PET-OMat-S (machine-learned potential) predicts that Pd3Ni3GeSi2 in Pm (remark: without LO-TO splitting) has an ω_max(Γ) of 391 cm^-1.